DFT results

* Mg2Rh5GeB2 (P4/mbm), r2SCAN structure: LAK areal ballistic conductance for transport normal to the (001) plane 0.315 ×10¹⁵ S/m², areal ballistic conductance for transport normal to the (100) plane 0.223 ×10¹⁵ S/m², areal ballistic conductance for transport normal to the (110) plane 0.222 ×10¹⁵ S/m², areal ballistic conductance for transport normal to the (101) plane 0.308 ×10¹⁵ S/m², areal ballistic conductance for transport normal to the (111) plane 0.303 ×10¹⁵ S/m²
* YIr4B4 (yttrium iridium boride) (P42/n, tetragonal), r²SCAN geometry: r²SCAN areal ballistic conductance for transport normal to the (001) plane 0.372 ×10¹⁵ S/m², areal ballistic conductance for transport normal to the (100) plane 0.172 ×10¹⁵ S/m², areal ballistic conductance for transport normal to the (110) plane 0.176 ×10¹⁵ S/m², areal ballistic conductance for transport normal to the (101) plane 0.342 ×10¹⁵ S/m², areal ballistic conductance for transport normal to the (111) plane 0.319 ×10¹⁵ S/m²
* ZrRhGa (P-62m), r2SCAN structure: HSE areal ballistic conductance for transport normal to the (0001) plane 0.565 ×10¹⁵ S/m², areal ballistic conductance for transport normal to the (10-10) plane 0.301 ×10¹⁵ S/m², areal ballistic conductance for transport normal to the (11-20) plane 0.303 ×10¹⁵ S/m², areal ballistic conductance for transport normal to the (10-11) plane 0.528 ×10¹⁵ S/m²
* Pd2In intermetallic (Pnma, orthorhombic), r²SCAN geometry, b < a < c setting: GGA-PBEsol areal ballistic conductance for transport normal to the (111) plane 0.581 ×10¹⁵ S/m²
* S phase (Al2CuMg), relaxed using the r2SCAN functional, a the shortest axis and b the longest: LAK areal ballistic conductance for transport normal to the (001) plane 0.669 ×10¹⁵ S/m², areal ballistic conductance for transport normal to the (100) plane 0.620 ×10¹⁵ S/m², areal ballistic conductance for transport normal to the (010) plane 0.484 ×10¹⁵ S/m², areal ballistic conductance for transport normal to the (110) plane 0.616 ×10¹⁵ S/m², areal ballistic conductance for transport normal to the (101) plane 0.668 ×10¹⁵ S/m², areal ballistic conductance for transport normal to the (011) plane 0.639 ×10¹⁵ S/m²
* SrGaGe (strontium gallium germanide) (P63/mmc, hexagonal), r²SCAN geometry: LAK areal ballistic conductance for transport normal to the (0001) plane 0.307 ×10¹⁵ S/m², areal ballistic conductance for transport normal to the (10-10) plane 0.210 ×10¹⁵ S/m², areal ballistic conductance for transport normal to the (11-20) plane 0.208 ×10¹⁵ S/m², areal ballistic conductance for transport normal to the (10-11) plane 0.218 ×10¹⁵ S/m²
* Zr6PtSb2 (P-62m), r2SCAN structure: r2SCAN with spin–orbit coupling areal ballistic conductance for transport normal to the (0001) plane 0.713 ×10¹⁵ S/m², areal ballistic conductance for transport normal to the (10-10) plane 0.196 ×10¹⁵ S/m², areal ballistic conductance for transport normal to the (11-20) plane 0.197 ×10¹⁵ S/m², areal ballistic conductance for transport normal to the (10-11) plane 0.634 ×10¹⁵ S/m²
* YNiSi3 (Cmmm), r2SCAN structure, axes a < c < b: r²SCAN areal ballistic conductance for transport normal to the (111) plane 0.420 ×10¹⁵ S/m²
* SrCu2Ge2 (I4/mmm), r2SCAN structure: r²SCAN areal ballistic conductance for transport normal to the (001) plane 0.654 ×10¹⁵ S/m², areal ballistic conductance for transport normal to the (100) plane 0.536 ×10¹⁵ S/m², areal ballistic conductance for transport normal to the (110) plane 0.528 ×10¹⁵ S/m², areal ballistic conductance for transport normal to the (101) plane 0.558 ×10¹⁵ S/m², areal ballistic conductance for transport normal to the (111) plane 0.540 ×10¹⁵ S/m²
* KPb2 (P63/mmc), r2SCAN structure: HSE areal ballistic conductance for transport normal to the (0001) plane 0.302 ×10¹⁵ S/m², areal ballistic conductance for transport normal to the (10-10) plane 0.317 ×10¹⁵ S/m², areal ballistic conductance for transport normal to the (11-20) plane 0.337 ×10¹⁵ S/m², areal ballistic conductance for transport normal to the (10-11) plane 0.338 ×10¹⁵ S/m²
* ScPdGa intermetallic (Pnma, orthorhombic), r²SCAN geometry, b < a < c setting: r²SCAN areal ballistic conductance for transport normal to the (111) plane 0.593 ×10¹⁵ S/m²
* ScCu4Sn intermetallic (F-43m, cubic), r²SCAN geometry: GGA-PBEsol (remark: the lattice has imaginary phonons at 295 K in one or more functionals) areal ballistic conductance for transport normal to the (001) plane 0.618 ×10¹⁵ S/m², areal ballistic conductance for transport normal to the (110) plane 0.630 ×10¹⁵ S/m², areal ballistic conductance for transport normal to the (111) plane 0.638 ×10¹⁵ S/m²
* CaAuIn (Pnma), r2SCAN structure, axes b < a < c: HSE areal ballistic conductance for transport normal to the (001) plane 0.353 ×10¹⁵ S/m², areal ballistic conductance for transport normal to the (100) plane 0.263 ×10¹⁵ S/m², areal ballistic conductance for transport normal to the (010) plane 0.390 ×10¹⁵ S/m², areal ballistic conductance for transport normal to the (110) plane 0.364 ×10¹⁵ S/m², areal ballistic conductance for transport normal to the (101) plane 0.322 ×10¹⁵ S/m², areal ballistic conductance for transport normal to the (011) plane 0.391 ×10¹⁵ S/m²
* BaMg2Si2 (barium magnesium silicide) (I4/mmm, tetragonal), r²SCAN geometry: r²SCAN areal ballistic conductance for transport normal to the (001) plane 0.101 ×10¹⁵ S/m², areal ballistic conductance for transport normal to the (100) plane 0.119 ×10¹⁵ S/m², areal ballistic conductance for transport normal to the (110) plane 0.121 ×10¹⁵ S/m², areal ballistic conductance for transport normal to the (101) plane 0.120 ×10¹⁵ S/m², areal ballistic conductance for transport normal to the (111) plane 0.120 ×10¹⁵ S/m²
* BaOs4Sb12 skutterudite, r²SCAN geometry: r2SCAN with spin–orbit coupling areal ballistic conductance for transport normal to the (001) plane 0.185 ×10¹⁵ S/m², areal ballistic conductance for transport normal to the (110) plane 0.193 ×10¹⁵ S/m², areal ballistic conductance for transport normal to the (111) plane 0.198 ×10¹⁵ S/m²
* Mg5In2 (Ibam), r2SCAN structure, axes c < a < b: GGA-PBEsol areal ballistic conductance for transport normal to the (111) plane 0.500 ×10¹⁵ S/m²
* TiP (titanium monophosphide) (P63/mmc, hexagonal), r²SCAN geometry: r²SCAN areal ballistic conductance for transport normal to the (0001) plane 0.272 ×10¹⁵ S/m², areal ballistic conductance for transport normal to the (10-10) plane 0.355 ×10¹⁵ S/m², areal ballistic conductance for transport normal to the (11-20) plane 0.366 ×10¹⁵ S/m², areal ballistic conductance for transport normal to the (10-11) plane 0.353 ×10¹⁵ S/m²
* HfPdGa intermetallic (P-62c, hexagonal), r²SCAN geometry: GGA-PBEsol areal ballistic conductance for transport normal to the (0001) plane 0.320 ×10¹⁵ S/m², areal ballistic conductance for transport normal to the (10-10) plane 0.100 ×10¹⁵ S/m², areal ballistic conductance for transport normal to the (11-20) plane 0.104 ×10¹⁵ S/m², areal ballistic conductance for transport normal to the (10-11) plane 0.227 ×10¹⁵ S/m²
* L12 Mg3In (Pm-3m), r2SCAN structure: GGA-PBEsol areal ballistic conductance for transport normal to the (001) plane 0.816 ×10¹⁵ S/m², areal ballistic conductance for transport normal to the (110) plane 0.837 ×10¹⁵ S/m², areal ballistic conductance for transport normal to the (111) plane 0.829 ×10¹⁵ S/m²
* MoNiP2 (molybdenum nickel phosphide) (P63/mmc, hexagonal), r²SCAN geometry: HSE areal ballistic conductance for transport normal to the (0001) plane 0.314 ×10¹⁵ S/m², areal ballistic conductance for transport normal to the (10-10) plane 0.297 ×10¹⁵ S/m², areal ballistic conductance for transport normal to the (11-20) plane 0.292 ×10¹⁵ S/m², areal ballistic conductance for transport normal to the (10-11) plane 0.303 ×10¹⁵ S/m²
* D022 Al3V (I4/mmm), D022 structure: TASK (remark: not checked against measurements) areal ballistic conductance for transport normal to the (001) plane 0.0934 ×10¹⁵ S/m², areal ballistic conductance for transport normal to the (100) plane 0.0733 ×10¹⁵ S/m², areal ballistic conductance for transport normal to the (110) plane 0.0712 ×10¹⁵ S/m², areal ballistic conductance for transport normal to the (101) plane 0.0797 ×10¹⁵ S/m², areal ballistic conductance for transport normal to the (111) plane 0.0757 ×10¹⁵ S/m², orientation-averaged ballistic conductance per unit area 0.0822 ×10¹⁵ S/m²
* Lu2CoGa8 intermetallic (P4/mmm, tetragonal), r²SCAN geometry: r²SCAN areal ballistic conductance for transport normal to the (001) plane 0.340 ×10¹⁵ S/m², areal ballistic conductance for transport normal to the (100) plane 0.601 ×10¹⁵ S/m², areal ballistic conductance for transport normal to the (110) plane 0.631 ×10¹⁵ S/m², areal ballistic conductance for transport normal to the (101) plane 0.581 ×10¹⁵ S/m², areal ballistic conductance for transport normal to the (111) plane 0.615 ×10¹⁵ S/m²
* Heusler ScAu2In, r²SCAN geometry: r²SCAN areal ballistic conductance for transport normal to the (001) plane 0.653 ×10¹⁵ S/m², areal ballistic conductance for transport normal to the (110) plane 0.661 ×10¹⁵ S/m², areal ballistic conductance for transport normal to the (111) plane 0.705 ×10¹⁵ S/m²
* Re3Ge7 (rhenium germanide) (Cmcm, orthorhombic), relaxed using the r2SCAN functional, a the shortest axis and c the longest: LAK areal ballistic conductance for transport normal to the (001) plane 0.0594 ×10¹⁵ S/m², areal ballistic conductance for transport normal to the (100) plane 0.159 ×10¹⁵ S/m², areal ballistic conductance for transport normal to the (010) plane 0.0613 ×10¹⁵ S/m², areal ballistic conductance for transport normal to the (110) plane 0.150 ×10¹⁵ S/m², areal ballistic conductance for transport normal to the (101) plane 0.158 ×10¹⁵ S/m², areal ballistic conductance for transport normal to the (011) plane 0.0607 ×10¹⁵ S/m²
* HfAg intermetallic (P4/nmm, tetragonal), r²SCAN geometry: r2SCAN with spin–orbit coupling areal ballistic conductance for transport normal to the (001) plane 0.413 ×10¹⁵ S/m², areal ballistic conductance for transport normal to the (100) plane 0.589 ×10¹⁵ S/m², areal ballistic conductance for transport normal to the (110) plane 0.566 ×10¹⁵ S/m², areal ballistic conductance for transport normal to the (101) plane 0.566 ×10¹⁵ S/m², areal ballistic conductance for transport normal to the (111) plane 0.556 ×10¹⁵ S/m²
* rock-salt YP (Fm-3m), r2SCAN structure: r2SCAN with spin–orbit coupling areal ballistic conductance for transport normal to the (001) plane 0.0708 ×10¹⁵ S/m², areal ballistic conductance for transport normal to the (110) plane 0.0718 ×10¹⁵ S/m², areal ballistic conductance for transport normal to the (111) plane 0.0732 ×10¹⁵ S/m²
* BaPdSn3 intermetallic (I4mm, tetragonal), r²SCAN geometry: LAK areal ballistic conductance for transport normal to the (001) plane 0.295 ×10¹⁵ S/m², areal ballistic conductance for transport normal to the (100) plane 0.406 ×10¹⁵ S/m², areal ballistic conductance for transport normal to the (110) plane 0.401 ×10¹⁵ S/m², areal ballistic conductance for transport normal to the (101) plane 0.400 ×10¹⁵ S/m², areal ballistic conductance for transport normal to the (111) plane 0.398 ×10¹⁵ S/m²
* YTe3 (yttrium tritelluride) (Cmcm, orthorhombic), relaxed using the r2SCAN functional, a the shortest axis and b the longest: GGA-PBEsol (remark: without dispersion, so weakly bound layers or chains may lie too far apart) areal ballistic conductance for transport normal to the (001) plane 0.493 ×10¹⁵ S/m², areal ballistic conductance for transport normal to the (100) plane 0.493 ×10¹⁵ S/m², areal ballistic conductance for transport normal to the (010) plane 0.0218 ×10¹⁵ S/m², areal ballistic conductance for transport normal to the (110) plane 0.486 ×10¹⁵ S/m², areal ballistic conductance for transport normal to the (101) plane 0.415 ×10¹⁵ S/m², areal ballistic conductance for transport normal to the (011) plane 0.487 ×10¹⁵ S/m²
* TaRuTe4 (tantalum ruthenium telluride) (Pmn21, orthorhombic), relaxed using the r2SCAN functional, a the shortest axis and c the longest: r2SCAN with spin–orbit coupling (remark: without dispersion, so weakly bound layers or chains may lie too far apart) areal ballistic conductance for transport normal to the (111) plane 0.226 ×10¹⁵ S/m²
* LuAgSi (lutetium silver silicide) (P-62m, hexagonal), r²SCAN geometry: GGA-PBEsol areal ballistic conductance for transport normal to the (0001) plane 0.146 ×10¹⁵ S/m², areal ballistic conductance for transport normal to the (10-10) plane 0.0944 ×10¹⁵ S/m², areal ballistic conductance for transport normal to the (11-20) plane 0.0918 ×10¹⁵ S/m², areal ballistic conductance for transport normal to the (10-11) plane 0.137 ×10¹⁵ S/m²
* ZrGe2 (zirconium digermanide) (Cmcm, orthorhombic), structure optimized with r2SCAN, axes chosen so that b > a > c: r2SCAN with spin–orbit coupling areal ballistic conductance for transport normal to the (001) plane 0.364 ×10¹⁵ S/m², areal ballistic conductance for transport normal to the (100) plane 0.340 ×10¹⁵ S/m², areal ballistic conductance for transport normal to the (010) plane 0.170 ×10¹⁵ S/m², areal ballistic conductance for transport normal to the (110) plane 0.333 ×10¹⁵ S/m², areal ballistic conductance for transport normal to the (101) plane 0.336 ×10¹⁵ S/m², areal ballistic conductance for transport normal to the (011) plane 0.357 ×10¹⁵ S/m²
* NiAs-type CuSn, r²SCAN geometry: GGA-PBEsol areal ballistic conductance for transport normal to the (0001) plane 0.821 ×10¹⁵ S/m², areal ballistic conductance for transport normal to the (10-10) plane 0.862 ×10¹⁵ S/m², areal ballistic conductance for transport normal to the (11-20) plane 0.866 ×10¹⁵ S/m², areal ballistic conductance for transport normal to the (10-11) plane 0.833 ×10¹⁵ S/m²